Computed values

Zn2CdS3 (space group Cmc2_1) | Stillinger-Weber (force field) | atomic volume 21 Å³ per atom